ferric titanate [C2/c]; DFT-r2SCAN; calculated band gap 1.71 eV [experiment: Fe2TiO5 (pseudobrookite, Cmcm): band gap = 2.3 eV]